Computed values

crystal	system	method	remark	O 1s binding energy relative to the average for oxygen in the defect-free film [eV]
amorphous InGaZnO$_4$ with a low mass density of 5.24 g cm⁻³	O atom (of a hydroxyl; neighbours Ga at 1.93 Å (which has 3 O), In at 2.09 Å (5 O), In at 2.62 Å (6 O); H at 1.012 Å; 1.01 Å from the defect) at interstitial H (charge -1; as a hydroxyl; nearest metals Ga at 2.5 Å, In at 2.6 Å, In at 2.8 Å, In at 2.8 Å and In at 3.1 Å)	HSE06 ΔSCF on r2SCAN geometries	a learned potential made the glass; metals trap two of the electrons, and in HSE06 such forms are almost never as stable as charge +1; without the cell's charged background, about 0.2 eV higher per unit of positive charge	1.19